When the Mn₃Al(112) surface [I4/mmm, tetragonal] is calculated with r2SCAN, the E_surf is 1.68 J m-2.